When the reaction 1/2 Br2(g) → Br(surface) on Br/Cu(111) with 13.7 Br atoms nm⁻² adsorbed on the originally clean surface (in-plane supercell area: 0.66 nm2) is calculated with r2SCAN+rVV10 (remark: this method missed its lab check; a rebuilt layer, which a real surface needn't reach), the mean reaction energy between zero coverage and this coverage is -1.37 eV and the incremental reaction energy, averaged from 9.1 per nm² up to this coverage is -0.93 eV.
When the reaction H(g) → H(surface) on H/Ni(100) with 1.0 H atoms nm⁻² adsorbed on the originally clean surface (in-plane supercell area: 0.96 nm2) is calculated with r2SCAN+rVV10 (remark: this method missed its lab check), the mean reaction energy between zero coverage and this coverage is -2.95 eV.
We ran HSE06//r2SCAN+rVV10 on the reaction H(g) → H(surface) on initially clean Si(100)-p(2×2) with buckled dimers after adsorption of 5.1 H atoms per nm² (in-plane supercell area: 1.18 nm2) (remark: r2SCAN+rVV10 missed its lab check on metals) and found that its mean reaction energy between zero coverage and this coverage is -3.34 eV.
We ran r2SCAN+rVV10 on the reaction HF(g) → HF(surface, split or whole) on (100)-(2×1) Si0.5Ge0.5 with a single H on each dimer atom, having adsorbed 0.8 HF per nm² (in-plane supercell area: 1.23 nm2) (remark: this method missed its lab check on metals; a rebuilt layer, which a real surface needn't reach; one random arrangement of the alloy) and found that its mean reaction energy between zero coverage and this coverage is -1.21 eV.